Calculated properties

* non-polar orthorhombic (Pbcn) HfO2 with Ce on 6.25% of the cation sites, clamped to the polar phase's (111) plane at +3% biaxial strain, in its own lowest orientation, one quasi-random Hf30Ce2O64 cell: r2SCAN+rVV10 CN_eff(Ce) 5.9, mean bond length at Ce sites 2.239 angstrom, CN_eff(Hf) 5.8, mean bond length at Hf sites 2.091 angstrom, CN_eff(O) 2.9, mean bond length at O sites 2.097 angstrom
* polar orthorhombic (Pca21) ZrO₂ with Ce on 6.25% of the cation sites, (001) film, εxx = εyy = +3%, single SQS cell (Zr₃₀Ce₂O₆₄): r2SCAN+rVV10 CN_eff(Ce) 6.6, mean bond length at Ce sites 2.289 angstrom, CN_eff(Zr) 6.4, mean bond length at Zr sites 2.157 angstrom, CN_eff(O) 3.2, mean bond length at O sites 2.164 angstrom